DFT results

According to r2SCAN, tetragonal Mg2Pt9Zn (P4/mmm) has a heat of formation of -0.5 eV per atom. According to r2SCAN, tetragonal Sc5Mg4Ti (P4/mmm) has a 11 component of the elastic stiffness tensor in Voigt notation of 105 GPa, a 12 component of the elastic stiffness tensor in Voigt notation of 11.4 GPa, a 13 component of the elastic stiffness tensor in Voigt notation of 46.6 GPa, a 33 component of the elastic stiffness tensor in Voigt notation of 70.8 GPa, a 44 component of the elastic stiffness tensor in Voigt notation of 57.9 GPa and a 66 component of the elastic stiffness tensor in Voigt notation of 18.0 GPa. At the r2SCAN+rVV10 level, monoclinic Ca3Zn2Bi4 (C2/m) shows a mean Ca Bader volume of 15.1 Å³, a mean Zn Bader volume of 19.6 Å³ and a mean Bi Bader volume of 41.7 Å³. According to HSE06, orthorhombic ordered Cs0.75K0.25Au (Pmmm) has a calculated VBM–CBM gap of 0.6 eV. At the r2SCAN level, hexagonal Pd2CuZn3Al3 (P-62m) shows a density of states at the Fermi level of 0.25 per eV per atom. At the r2SCAN level, tetragonal La2RuPt3Al4 (P-4m2) shows a mean La Bader volume of 21.0 Å³, a mean Ru Bader volume of 24.5 Å³, a mean Pt Bader volume of 32.2 Å³ and a mean Al Bader volume of 7.4 Å³. At the r2SCAN shifted to the HSE06 gap level, LaMg3P3 (P63/mmc) shows an index of refraction at 589 nm for light polarized perpendicular to the c-axis of 3.45 and a c-axis refractive index at 589 nm of 3.60. At the r2SCAN level, Al(TeO3)F (P21/c) shows a me* at 14° from [10−1] of 1.2 mₑ, a me* at 32° from [101] of 2.7 mₑ and an electron effective mass along b of 2.8 mₑ. According to r2SCAN+rVV10 shifted to the HSE06 gap, monoclinic C4H14Cl4N2Sn (P21/c) has a refractive index at 589 nm in a direction 49° from the a axis of 1.70, a real part of the refractive index for E ∥ b at 589 nm of 1.70 and a principal index of refraction at λ = 589 nm with vibration direction 28° from c of 1.72. At the r2SCAN level, orthorhombic Zr6C4Sb (Cmcm) shows a real relative permittivity (n² − k²) at 633 nm of 7.0 and an optical dielectric constant (imaginary part, 633 nm) of 15. According to r2SCAN, monoclinic BiMn2GaS6 (P21/m) has a maximum spin moment within an atomic sphere of 3.93 μB. According to r2SCAN, orthorhombic ZrW5Mo6 (Immm) has a resistivity × MFP, worst axis of 11.7 ×10⁻¹⁶ Ω m². According to r2SCAN+rVV10, triclinic HgIn2Te2Se2 (P1) has a DOS effective mass md* of the conduction band of 0.11 mₑ, an effective DOS Nc (T = 300 K) of 9.3e+17 cm⁻³, a ΔE to next CB of 1.25 eV, an effective mass of holes of 0.47 mₑ, a valence-band density-of-states effective mass of 0.85 mₑ and an effective density of states for holes at T = 300 K of 2e+19 cm⁻³. At the r2SCAN+rVV10 level, trigonal TlAgSeCl6 (P312) shows a Tl 6s PDOS per atom integrated over occupied states of 1.9, a band center ε_6s − E_VBM of occupied Tl states of -3.43 eV, a Tl 6p PDOS per atom integrated over occupied states of 0.7, an Ag 4d PDOS per atom integrated over occupied states of 9.9, a band center ε_4d − E_VBM of occupied Ag states of -1.69 eV and a Se 4p PDOS per atom integrated over occupied states of 3.0. According to r2SCAN+rVV10, orthorhombic Cs2CoRhS4 (Fddd) has a ΔE_hull of 95 meV per atom, a cohesive energy of the solid of 3.89 eV per atom and a mass density of 4.12 g/cm³. According to r2SCAN+rVV10, triclinic C13H13N3O2S (P-1) has a C–H nearest-neighbor distance of 1.08 Å, a C–O nearest-neighbor distance of 1.21 Å, a C–N nearest-neighbor distance of 1.33 Å, a C–C nearest-neighbor distance of 1.39 Å and a C–S nearest-neighbor distance of 1.75 Å.